Calculated properties

Formula  Space group  Theory  Result
BaIr2F12  No. 2  r²SCAN+rVV10  single-crystal elastic constant C24 3.8 GPa; single-crystal elastic constant C25 -2.0 GPa; single-crystal elastic constant C26 -3.9 GPa; single-crystal elastic constant C34 -5.9 GPa; single-crystal elastic constant C35 2.0 GPa; single-crystal elastic constant C36 4.2 GPa
Zr3Mn8Si  No. 8  r²SCAN  net spin moment 0.00 μB per atom
K6HBr5  C2/m  r²SCAN + spin-orbit coupling  spin-orbit-induced spin splitting in the valence band 0.00 meV; valence-band spin-splitting strength α_v 0.00 eV Å; spin splitting of the conduction band 0.00 meV; spin-splitting parameter α of the conduction band 0.00 eV Å
NaPdBr5  No. 15  r²SCAN+rVV10  nearest-neighbour Pd–Br distance 2.48 angstrom; nearest-neighbour Na–Br distance 2.91 angstrom
La2IrGa  No. 11  r²SCAN  rigidity modulus 18.7 GPa; elastic modulus 50.8 GPa; lateral contraction ratio ν 0.36; density ρ 8.52 g/cm³; bulk modulus 57.8 GPa; A_U 0.34
Y4PtPTe2  No. 10  r²SCAN+rVV10  calculated electronic band gap E_g with SOC included 0.00 eV
HfNb2Ir  No. 216  r²SCAN  imaginary dielectric function ε_2 (interband only) at 3 eV 18; imaginary dielectric function ε_2 (interband only) at 5 eV 13
MgFeCrO4  No. 91  r²SCAN+U  rigidity modulus 74.7 GPa; elastic modulus 197 GPa; lateral contraction ratio ν 0.32; density ρ 4.39 g/cm³; bulk modulus 180 GPa; A_U 0.52